Calculated properties

NbW₃Mo₂C₃ [No. 156], neutral molybdenum monovacancy (V_Mo) (site 1 of 2), supercell size: 36 atoms; DFT-PBEsol; near-Fermi-level density of states (DOS, window half-width ≈ 0.4 eV): 0.455 states/eV per atom
NaNi₂In₂ [No. 2]; DFT-PBEsol; near-Fermi-level density of states (DOS, window half-width ≈ 0.4 eV): 0.609 states/eV per atom; G_VRH: 19.76 GPa; E_VRH: 53.32 GPa; Poisson's ratio (Voigt–Reuss–Hill average): 0.349; polycrystalline P-wave velocity: 3.679 km s⁻¹; S-wave velocity of the polycrystalline material: 1.770 km s⁻¹